Computed values

When NaCaMnO4 [Cmcm] is calculated with derived from the RPA on the spins' coupling (on r2SCAN+U's orbitals), the ΔE_RPA = E(FM) − E(lowest antiparallel order) is 5.5 meV per magnetic atom. We ran DFT (r2SCAN) on Hg1 Lu3 N1 [Pm-3m] and found that its ΔHf is -1.10 eV/atom. We ran diffusion Monte Carlo on cohesion (with LDA's fixed nodes) on C2H6TeSBr4 [P-1] and found that its DMC cohesive energy is 3.15 eV/atom. When B1 Mn1 O3 [C2/c] is calculated with hybrid DFT (HSE06), the average volume per atom is 9.1 Å³ per atom. When H4 Mg2 Os1 [Cmcm] is calculated with r2SCAN+rVV10, the average volume per atom is 10.0 Å³ per atom. When LiNbO3-type MgSnO3 is calculated with DFT-PBEsol, the magnetization M is 0.00 μB per atom. Measurements on HgTeO3 (phase not stated) find a density of 7.66 g/cm³. We ran DFT (r2SCAN) on HgTeO3 [P-1] and found that its D_calc is 7.86 g/cc, its formation energy with respect to competing phases is 12 meV atom⁻¹ and its energy of cohesion is 3.08 eV/atom. When Co1 Np1 Pt1 [Imma] is calculated with DFT (r2SCAN), the ΔHf is -0.54 eV/atom. We ran r2SCAN+rVV10 on Li2BeI4 [I-42m] and found that its D_calc is 3.83 g/cc, its formation energy with respect to competing phases is 12 meV atom⁻¹ and its energy of cohesion is 2.90 eV/atom. We ran r2SCAN+U on KGe2V3O9 [P63/mmc] and found that its average volume per atom is 13.7 Å³ per atom. We ran DFT (r2SCAN) on B2 C6 Ca1 [Fmm2] and found that its average volume per atom is 11.4 Å³ per atom. When CuGaTe2 (I-42d) is measured, the band gap is 1.23 eV (chalcopyrite). When chalcopyrite CuGaTe2 [I-42d] is calculated with hybrid DFT (HSE06), the calculated bandgap energy is 1.32 eV. When Cu2 Mg1 S1 Si1 Te3 [Cm] is calculated with AMSET (on r2SCAN's bands), the electron mobility (μe) of the cell's absorber is 239.5 cm2/V·s and the hole mobility (μh) of the cell's absorber is 117.7 cm2/V·s. When V5Ge [Cmmm] is calculated with r2SCAN+rVV10, the D_calc is 6.83 g/cc, the formation energy with respect to competing phases is 48 meV atom⁻¹, the energy of cohesion is 5.02 eV/atom and the D(EF) is 0.79 per eV per atom. When the (001) surface of La6FeTl2 [C2/m] (no spin) is calculated with DFT (r2SCAN), the surface energy per unit area is 0.59 J/m². We ran DFT (r2SCAN) on Co1 In1 Sn1 [Pnma] and found that its ΔHf is 0.08 eV/atom. When Cu11 O26 V6 [P-1] is calculated with r2SCAN+U, the B0 is 79 GPa. We ran DFT (r2SCAN) on TiP [I41md] (remark: the magnetic order is undecided) and found that its magnetization M is 0.37 μB per atom. When the (11-20) surface of Bi3InSe6 [R3m] is calculated with r2SCAN+rVV10, the surface energy per unit area is 0.58 J/m². We ran DFT (r2SCAN) on Nb2 S1 [P4/nmm] and found that its D_calc is 6.83 g/cc, its formation energy with respect to competing phases is 28 meV atom⁻¹, its energy of cohesion is 6.04 eV/atom and its D(EF) is 0.70 per eV per atom. When the (312) surface of Re2Be [I4/mcm] is calculated with DFT (r2SCAN), the surface energy per unit area is 3.78 J/m². We ran hybrid DFT (HSE06) on K1 O3 P1 [Pnma] and found that its calculated bandgap energy is 6.80 eV. When As4 Si1 Te8 [F-43m] is calculated with diffusion Monte Carlo on cohesion (with LDA's fixed nodes), the DMC cohesive energy is 2.66 eV/atom. When Dy1 Se2 Tl1 [R-3m] is calculated with hybrid DFT (HSE06), the ΔHf is -1.56 eV/atom. We ran DFT (r2SCAN) on a (310)-oriented surface of orthorhombic SiS2 and found that its surface energy per unit area is 0.03 J/m². When Ni5 Si3 [P63/mcm] is calculated with DFT (r2SCAN), the ΔHf is -0.48 eV/atom. Experiment gives S3 Zr1 (P21/m) a density of 3.66 g/cm³ (monoclinic, 298 K). When S3 Zr1 [P21/m] is calculated with rev-vdW-DF2, the D_calc is 3.75 g/cc and the formation energy with respect to competing phases is -102 meV atom⁻¹. We ran hybrid DFT (HSE06) on AgCu2SbTe4 [I-42m] and found that its calculated bandgap energy is 0.00 eV. We ran hybrid DFT (HSE06) on Ag2 Mn1 Se4 Si1 [Pc] and found that its calculated bandgap energy is 2.23 eV. We ran DFT (r2SCAN) on a (10-10)-oriented surface of Co4 Fe1 Pr1 [P-6m2] and found that its surface energy per unit area is 1.69 J/m². We ran hybrid DFT (HSE06) on Ba2AgInP2F2 [P-4m2] and found that its calculated minimum vertical gap between the valence and conduction bands is 1.02 eV, its D_calc is 5.62 g/cc and its formation energy with respect to competing phases is 7 meV atom⁻¹. When Rh1 Sc1 Te1 [F-43m] is calculated with DFT (r2SCAN), the magnetization M is 0.00 μB per atom.